Simulation summary

Ni4ZnAl [C2/m], (100) surface plane, 15.3 Å film; WC; density of states within about 0.2 eV of the Fermi level: 0.928 states/eV per atom